DFT results

orthorhombic Ag1 Al2 Cu2 In2 (Amm2, #38)
functional: r²SCAN+D4
volume: 17.0 Å3/atom

HfMoSb4 (Cm), neutral Mo-on-Hf antisite, 48-atom cell, from the pure elements
functional: PET-OMat-S (machine-learned potential)
E_f: 1.20 eV

TiRh (Cmcm), (001) surface, 8.5 Å film
functional: HSE06
calculated Eg: 0.00 eV
measured: bulk TiRh (phase not stated): band gap 0 eV (a metal, no gap)

tetragonal Al3 La2 Zn5 (P-4m2, #115), neutral He interstitial defect (He_i), 30-atom cell, from the pure elements
functional: HSE06
remark: doubtful: it includes the strain energy of another functional's geometry
E_f: 1.91 eV

monoclinic C5 Ta2 W1 Zr2 (C2/m, #12), (100) surface, 13.8 Å film
functional: HSE06
remark: doubtful: it includes the strain energy of another functional's geometry
γ_surf: 3.37 J/m2

tetragonal O2 V1 (I4/m, #87), (100) surface, 15.0 Å film
functional: PBEsol
calculated Eg: 0.00 eV
measured: bulk O2 V1 (monoclinic): band gap 0.7 eV (semiconducting phase below 68 C)

orthorhombic Nb1 Ti5 (Amm2, #38), (010) surface, 4.9 Å film
functional: r2SCAN
average nearest-neighbor distance: 2.678 Å
slab thickness d between the centres of the outermost atoms: 3.071 Å
shortest nearest-neighbor distance: 2.613 Å

ordered ZrS1.75Se0.25, Cl replacing S (Cl_S) (site 3 of 3) in a sheet, 1 in 21
functional: HSE06
calculated largest gap near EF: 1.788 eV
calculated highest occupied to lowest unoccupied eigenvalue gap: 0.000 eV

monoclinic Cd1 Mg4 O6 Zn1 (Pm, #6)
functional: optPBE-vdW
Debye temperature (elastic): 633.6 K

cubic Ge1 Hg1 Sr2 (Fm-3m, #225), (110) surface, 10.9 Å film
functional: HSEsol+SOC
CBM depth below vacuum: 2.75 eV

tetragonal Ag1 Pt9 Ta2 (P4/mmm, #123), neutral missing Ta atom (v_Ta), 24-atom cell
functional: r2SCAN
average outward displacement of the defect's nearest neighbors: -0.012 Å
maximum change in position of a host atom: 0.126 Å

hexagonal Ge1 Ni2 (P63/mmc, #194), Be replacing Ni (Be_Ni) (14-fold site), 1 in 24
functional: PBEsol
density of states within about 0.4 eV of the Fermi energy: 0.536 states/eV per atom

HgS (Pmn21), (100) surface, 3.8 Å film
functional: HSEsol
IP: 5.85 eV
measured: HgS (phase not stated): ionisation energy 5.9 eV (photoelectric threshold)

orthorhombic Al4 Au3 Ca2 Mg1 (C222, #21), In replacing Al (In_Al) (site 1 of 3), 1 in 12
functional: OFR2
density of states within about 0.4 eV of the Fermi energy: 0.490 states/eV per atom

rhombohedral Lu1 O3 Y1 (R-3, #148), (0001) surface, 14.9 Å film
functional: HSE06
γ_surf: 1.50 J/m2

monoclinic Ba1 F5 Ti1 (C2/c, #15), neutral H interstitial defect (H_i), 42-atom cell
functional: PBEsol+U
total magnetization of the cell: 5 μ_B
maximum site-projected spin moment: 0.920 μ_B